TbTi2Ga4 (space group I4/mmm) by r²SCAN -> mean atomic volume 17.7 Å³ per atom
BaSrY$_{4}$O$_{8}$ (space group #26) by r²SCAN -> mean atomic volume 15.1 Å³ per atom
Ba$_{7}$Ga$_{4}$Sb$_{9}$ (space group #59) by r2SCAN+rVV10 -> mean atomic volume 35.0 Å³ per atom
La$_{8}$CoRuIr$_{2}$ (space group #10) by r²SCAN -> mean atomic volume 32.4 Å³ per atom
RbPdH$_{3}$ (space group #194) by r²SCAN -> mean atomic volume 16.2 Å³ per atom
Sc$_{5}$Rh$_{2}$Al$_{4}$ (space group #55) by r²SCAN -> mean atomic volume 18.6 Å³ per atom
ZrTi$_{2}$Pd$_{4}$Sb$_{4}$ (space group #6) by r²SCAN -> mean atomic volume 20.0 Å³ per atom
Ca$_{4}$PdPt (space group #123) by r²SCAN -> mean atomic volume 28.4 Å³ per atom